Q: What does G0W0@ωB97X-D3(BJ)//ωB97X-D3(BJ) give for gaseous IrMeF3 (name: trifluoro(methyl)iridium) (remark: not checked against measurements; a ground state's spin is unsure)?
A: The negative of the energy of occupied level 19 relative to vacuum, counted from the highest, degenerate levels grouped is 16.7 eV, the negative of the energy of occupied level 20 relative to vacuum, counted from the highest, degenerate levels grouped is 17.1 eV, the negative of the energy of occupied level 21 relative to vacuum, counted from the highest, degenerate levels grouped is 17.9 eV, the negative of the energy of occupied level 22 relative to vacuum, counted from the highest, degenerate levels grouped is 18.1 eV, the negative of the energy of occupied level 23 relative to vacuum, counted from the highest, degenerate levels grouped is 18.6 eV and the negative of the energy of occupied level 24 relative to vacuum, counted from the highest, degenerate levels grouped is 23.5 eV.

Task: estimate the LAK on r2SCAN geometries result for an In atom (bonded to 5 O; to 6 O without the defect; 2.79 Å from the defect) at an O vacancy with one H 2.1 Å away (charge -1; as H on metal; the missing O was bonded to 3 In and 1 Zn; the metals nearest to the vacant site are In at 1.6 Å, In at 1.8 Å, Zn at 2.4 Å, In at 2.8 Å and In at 3.5 Å) in amorphous In-Ga-Zn-O (In:Ga:Zn = 10:1:1) (remark: such values missed their lab check, which had only other elements; a learned potential made the glass; it may ionize in a larger cell; metals trap two of the electrons, and in HSE06 such forms are almost never as stable as charge +1).
Answer: C_Q(¹¹⁵In) -305 MHz

Q: What does r2SCAN+rVV10 give for a C atom (bonded to 3 H and C; 4.4 Å above the adsorbate-free surface's top heavy atom) of intact adsorbed acetylacetone (enol) on HfO2(001) (monoclinic, hydroxylated, bridging OH at 7.6 nm⁻²) (coverage 0.95 per nm²) (remark: at best metastable, as a reacted form is lower)?
A: The d(C–H) is 1.09 Å and the d_C-C is 1.50 Å.

Task: estimate the HSE06-D3(BJ)//r2SCAN+rVV10 result for the ligand transfer O* + PCl3 → O-PCl2* + Cl*, which hands Cl to a top Mg atom (originally bonded to 5 O) on bare (100) facet of MgO (1.41 nm² cell) (remark: not checked against measurements).
Answer: initial-state adsorption energy E_ads (negative values indicate binding) -1.89 eV and reaction energy referenced to the separated reactants -1.44 eV

Q: What does PBEsol + Landauer transport give for Sn replacing Al at the (211) twin in θ-phase CuAl2 (2.71 solute atoms per nm²) (remark: the same calculation in r2SCAN missed its lab check on pure metals' clean boundaries; may include another fault beside the boundary; may not be converged)?
A: The additional specific resistance due to the solute is 0.016 fΩ m², the specific resistance is 0.883 fΩ m², the mean electron reflectance is 46.6 % and the areal Landauer conductance is 0.5274 ×10¹⁵ S/m².

Task: estimate the r2SCAN result for Si2N2O (disilicon dinitride oxide) (Cmc21, #36) (sinoite structure, axes c < b < a, in shear on (001) along [110], other stresses relaxed).
Answer: ΔV/V0 at shear strain γ = 21% -1.4 %, ΔV/V0 at shear strain γ = 24.5% -1.8 %, ΔV/V0 at shear strain γ = 26.2% -1.9 %, ΔV/V0 at shear strain γ = 28% -1.9 %, ΔV/V0 at shear strain γ = 28.9% -2.0 % and ΔV/V0 at shear strain γ = 31.5% -4.0 %

Q: What does optB86b-vdW on r2SCAN geometries give for a Mg_Ni center in Ni3Si (trinickel silicide) (Pm-3m, #221) (remark: not checked against measurements)?
A: The Mg impurity formation energy, referenced to bulk Mg and bulk Ni is 0.75 eV.

Task: estimate the HISS result for an interstitial H atom close to the interface of amorphous HfO2 with single-layer WS2 (5.6 Å into the amorphous HfO2 from interface 2, bonded to 1 O at charge +1, bonded to 3 Hf at charge -1) (remark: one site in one model; one charge is only metastable; the H stays a proton, with its electrons on the stack's own atoms; its depth differs with its charge; the same calculation in HSE06 missed its lab check).
Answer: ε(+1/0) − E_VBM (monolayer WS2) 4.85 eV

Task: estimate the r2SCAN on r2SCAN+rVV10 geometries result for a surface C atom (bonded to 3 H, and to Si of the adsorbate; 2.0 Å below the adsorbate-free surface's top heavy atom) beside reacted SiF2 (turned into CH3F2Si (with CH3 from the slab, on Si)) on α-cristobalite SiO2(101) surface with 2.4 OSi(CH3)3 and 2.4 OH groups per nm² (coverage 0.61 per nm²) (remark: one of several forms of this termination; other products may be lower).
Answer: ground-state partial charge on C from Bader analysis -0.79 e and Bader atomic charge q(C) in the core-hole final state, hole charge counted -1.46 e

Task: estimate the PBEsol result for the Ruddlesden-Popper phase Ba5Zr4O13 (stress-free, space group C2/c, the ideal Ruddlesden-Popper cell's axes a ≤ b, single domain at 0 K and fixed strain) (remark: its symmetry isn't settled).
Answer: minimum principal static relative permittivity 33.3, intermediate principal component of the diagonalized static dielectric tensor 49.2 and largest eigenvalue of the static dielectric tensor 59.1

Q: What does RPBE on rescaled r2SCAN geometries give for an I_i center in CoSi (cobalt monosilicide) (P213, #198) (most stable site, I takes a site of Si and pushes that atom out, I next to 6 Co and 7 Si, one Si atom moved from its own site to a site of Co, host Co displaced off the lattice sites, I taken from HI with release of H2) (remark: not checked against measurements; the small cell strains the interstitial, raising its energy)?
A: The solution energy E_sol excluding zero-point energy is 11.17 eV and the ZPE-corrected solution energy (ZPE from r2SCAN) is 11.19 eV.

Q: What does RPBE//rev-vdW-DF2 give for the surface reaction Al(CH3CH(CH2)CH3)2(CH2CHCH2)* → Al(CH3CH(CH2)CH3)2* + CH2CHCH2* on NiAl(100) with Al termination (remark: the top lies below the separated reactants or products)?
A: The ETS − EIS, with the adsorbed reactant as initial state is -0.04 eV and the apparent activation barrier, referenced to the gas-phase reactant is -1.17 eV.

Q: What does r2SCAN+rVV10 give for one Ni adatom on unsupported puckered single-layer SnS (remark: the same atoms are lower as another defect; such values missed their lab check)?
A: The transition level ε(+1/0) measured from the VBM is 0.50 eV, the transition level ε(+1/0) measured down from the CBM is 1.36 eV and the charge-state transition energy E(+1/0) on the absolute vacuum scale is -4.45 eV.

Task: estimate the HSE06 result for F on O's site in amorphous Ga-Zn oxide (Ga:Zn = 1:5) (at an O site originally bonded to Ga at 1.84 Å, Zn at 1.96 Å, Zn at 2.06 Å, Zn at 2.15 Å) (remark: a learned potential made the glass; not checked against measurements; one site in one model).
Answer: Fermi level, counted upwards from the conduction band minimum, at which the ion takes two electrons and parts into a neutral O vacancy and a distant ion (charge +1) -0.03 eV

Task: estimate the PBE0-D3(BJ)/SMD//B3LYP-D4 result for H3O⁺-assisted Si–O cleavage by aqueous H3PO4 in Si(OH)3-OGe(OH)3 (a cluster model of oxidized SiGe) (3 further explicit waters, etchant at 1 mol/L, its parts already together, an alternative to the lowest path found, associative path) (remark: this method missed its lab check).
Answer: free energy of activation ΔG_act (25 °C, max. rise from reactants or any prior minimum) 58.1 kJ mol⁻¹

Q: What does HSE06 give for the N_i–Fe_Ga complex in GaN (gallium nitride) (charge +1, spin 5/2, about C1 symmetry, nucleus: Ga with 4 N at 1.90 to 2.01 Å, 3.47 Å from the atom with the most spin) (remark: a state with opposed spins is lower; not HSE06's ground state; the isotropic part lacks core polarization)?
A: The gallium-69 contact hyperfine constant is 20.4 MHz and the anisotropic part (A∥ − a_iso)/2 of the ⁶⁹Ga hyperfine interaction is 4.56 MHz.

Q: What does ωB97M-V//ωB97X-D3(BJ) give for gaseous MoCl3(NCMe) (name: (acetonitrile)trichloromolybdenum)?
A: The proportion of Mo 4d character in the extra electron's orbital at the rearranged anion geometry is 64 %, the proportion of Cl 3p character in the extra electron's orbital at the rearranged anion geometry is 26 % and the square root of the mean-square radius of the rearranged anion's excess-electron orbital is 1.7 Å.

Q: What does r2SCAN give for the V_Si–P complex in IrSi (iridium monosilicide) (Pnma, #62) (P next to 6 Ir and 2 Si, including the vacancy's formation, P taken from P2 gas, removed Si referred to the pure element) (remark: not checked against measurements)?
A: The solution energy E_sol excluding zero-point energy is -0.65 eV and the E_sol (with ZPE) is -0.61 eV.

Q: What does LAK on r2SCAN geometries give for a Ga atom (bonded to 4 O; 3.33 Å from the defect) at an O vacancy holding one H (charge +1; as H on metal; the missing O was bonded to 2 Ga and 1 Zn; nearest metals Zn at 1.6 Å, Ga at 1.7 Å, Ga at 3.1 Å, Ga at 3.1 Å and Ga at 3.3 Å) in amorphous In-Ga-Zn-O (In:Ga:Zn = 1:4:1) (remark: such values missed their lab check; a learned potential made the glass)?
A: The ⁷¹Ga NMR quadrupolar coupling parameter C_Q is -25.4 MHz.

Task: estimate the rev-vdW-DF2 result for outward diffusion of S at the N-terminated ε-TaN(10-11) surface (1.2 S atoms/nm², from its most stable site 2.15 to 4.3 Å deep to that on the surface) (remark: not checked against measurements; the saddle leads to a state with a displaced host atom; not the effective barrier, as the route passes a lower minimum that would trap the atom).
Answer: energy of the saddle point relative to the starting site, without zero-point energy 0.91 eV

Q: What does r2SCAN give for the H_i–Sc_Hf complex in HfZrO4 (HZO) (Pc, #7) (an ordered alloy, in its lowest form at each charge) (remark: not checked against measurements)?
A: The relaxation volume ΔV_rel of the 0 charge state is 1.6 Å³, the biaxial strain coefficient of the formation energy, (001) plane, tensile strain positive, charge state q = 0 is -13 meV/% and the strain derivative of the defect formation energy under uniaxial tension along [100], charge state 0 is -4 meV/%.

Task: estimate the r2SCAN+rVV10 result for the band of the Al-O stretch of OH bonded to two Al (the higher in wavenumber of 2 such; 3 modes per cell) at the reacting site after the step O-H* + Hf(MeCp)2Me(OMe) → O-Hf(MeCp)2(OMe)* + CH4 on hydroxylated α-Al2O3(0001), with 15.3 bridging OH per nm² (1.4 nm² cell) (remark: such values missed their lab check in r2SCAN+rVV10; the product may have lower forms).
Answer: mean harmonic wavenumber weighted by IR intensity 720 cm⁻¹

Q: What does r2SCAN+rVV10//rev-vdW-DF2 give for SiH2I adsorbed on Si-terminated PtSi(011) (axes b < a < c) precovered with 15.8 Si per nm² (1.58 nm² cell) (remark: the same calculation in rev-vdW-DF2 missed its lab check on clean surfaces; the surface itself rearranges; the layer rearranges into a lower form than its reference; the search may have missed a lower arrangement of the layer)?
A: The formation energy referenced to gas-phase SiH4, HI and H2 is -1.69 eV and the ΔΔE_ads vs. clean surface (positive = weaker binding) is 0.30 eV.

Task: estimate the HSE06 ΔSCF on r2SCAN geometries result for a Ga atom (with a share of the trapped electrons; neighbours O at 1.88, 1.90 and 1.90 Å; nearest metal Ga at 2.39 Å; 1.27 Å from the defect) at an O vacancy with one H 3.7 Å away (charge -1; as H on metal; the missing O was bonded to 1 Ga and 3 Zn; the metals nearest to the vacant site are Ga at 1.3 Å, Ga at 1.7 Å, Zn at 2.3 Å, Zn at 3.3 Å and Zn at 3.4 Å) in amorphous In-Ga-Zn-O (In:Ga:Zn = 1:3:6) (remark: not checked against measurements; a learned potential made the glass; metals trap two of the electrons, and in HSE06 such forms are almost never as stable as charge +1; without the cell's charged background, about 0.2 eV higher per unit of positive charge).
Answer: ΔEB(Ga 2p) with respect to the pristine-film Ga average -0.50 eV

Q: What does HSE06 ΔSCF on r2SCAN geometries give for a Ga atom (neighbours O at 1.85, 1.87, 1.92 and 1.97 Å; H at 1.75 Å; nearest metal Zn at 2.86 Å; 1.75 Å from the defect) at interstitial H (charge -1; as H on metal; nearest metals Ga at 1.8 Å, Zn at 1.8 Å, Zn at 2.8 Å, In at 2.9 Å and Ga at 3.1 Å) in amorphous In-Ga-Zn-O (In:Ga:Zn = 1:3:2) (remark: not checked against measurements; a learned potential made the glass; usually not the lowest form at this charge; without the cell's charged background, about 0.2 eV higher per unit of positive charge)?
A: The ΔEB(Ga 2p) with respect to the pristine-film Ga average is -0.48 eV.

Task: estimate the PBEsol + harmonic transition-state theory on rescaled r2SCAN geometries and vibrations result for C migration by the interstitial mechanism in PtAl2 (Fm-3m) (at rest C takes a site of Pt and pushes that atom out) (remark: not checked against measurements; the lowest interstitial has a host atom off its site, which may take a high barrier to reach; in the undisturbed crystal it would dissolve less, bind to vacancies more strongly and perhaps move faster).
Answer: log10 of the diffusion coefficient in m²/s at 100 °C -28.2, log10 of the diffusion coefficient in m²/s at 400 °C -18.9, log10 of the diffusion coefficient in m²/s at 800 °C -14.6, activation energy for diffusion from the Arrhenius slope at 400 °C 1.55 eV and log₁₀ of the diffusivity prefactor in m²/s at 400 °C -7.3

Task: estimate the r2SCAN result for the S_Si–Ga_Si complex in Si (silicon) (in its lowest form at each charge).
Answer: lowest eigenvalue of the elastic dipole tensor in charge state +1, with the Fermi level at the VBM (positive for lattice expansion) 1.4 eV, intermediate principal value of the force dipole tensor (elastic dipole, positive for dilation of the crystal) in the +1 charge state, EF at the valence band top 1.4 eV and maximum eigenvalue of the elastic dipole tensor Pij for q = +1 and EF = E_VBM (positive = expansive) 2.0 eV

Q: What does r2SCAN give for an In atom (bonded to 5 O; 3.27 Å from the defect) at an O vacancy holding two H (charge +2; as one H on metal and a hydroxyl; the missing O was bonded to 2 In and 1 Ga; nearest metals Ga at 1.8 Å, In at 2.1 Å, In at 2.5 Å, Ga at 2.9 Å and Zn at 3.1 Å) in amorphous In-Ga-Zn-O (In:Ga:Zn = 2:3:1) (remark: not checked against measurements; a learned potential made the glass; without the cell's charged background, about 0.2 eV higher per unit of positive charge; with the core hole its sign may differ)?
A: The initial-state chemical shift of the In 1s binding energy from its mean in the defect-free film is 0.25 eV and the In 1s binding energy shift in the initial-state approximation, relative to the same atom without the defect is 0.19 eV.

Task: estimate the HSE06-D3//r2SCAN+rVV10 result for pyridine adsorbed on AlN(0001), with three F for every four top Al atoms (coverage 1.00 per nm², intact) (remark: not checked against measurements; the slab has an unscreened polarization field; a bond of the surface opens).
Answer: adsorption energy E_ads (negative = exothermic) -2.52 eV

Task: estimate the HSE06 (relaxed in HSE06) result for the N dopant at the O site of amorphous Ga-Zn-O with cation ratio Ga:Zn = 1:1 (mean over sites, Fermi level at the conduction band minimum, against ½N2 and ½O2) (remark: a learned potential made the glass; not checked against measurements, and a related check on crystals missed).
Answer: defect formation energy, q = +1 6.21 eV, defect formation energy, q = 0 4.61 eV and defect formation energy, q = -1 3.36 eV

Task: estimate the HSE06 result for a Rh_Ge center in rutile germanium dioxide (P42/mnm, #136) (net spin 1 μB at charge 0 and 0 μB at charge -1).
Answer: transition level ε(0/-1) measured from the VBM 1.92 eV and transition level ε(0/-1) measured down from the CBM 1.85 eV

Task: estimate the r2SCAN result for an In atom (bonded to 5 O and 1 H; to 6 O without the defect; 2.01 Å from the defect) at an O vacancy holding one H (charge +1; as H on metal; the missing O was bonded to 1 In and 2 Ga; nearest metals Ga at 1.9 Å, In at 2.3 Å, Ga at 2.5 Å, Ga at 2.8 Å and Ga at 3.5 Å) in amorphous In-Ga-O with In:Ga = 1:2 (remark: such values missed their lab check, which had only other elements; a learned potential made the glass).
Answer: C_Q(¹¹⁵In) -180 MHz and EFG asymmetry parameter η 0.45